Simulation summary

At the DFT-PBEsol level, the (10-10) surface of hcp Pb (space group P63/mmc) (17.9 Å film) shows a calculated energy gap of 0.0 eV. As measured, bulk Pb (Fm-3m) has a band gap of 0 eV (a metal, no gap). According to PBE+D3(BJ), Ga$_{3}$Al$_{3}$Sb$_{5}$P (space group Cm) has a calculated energy gap of 0.4 eV.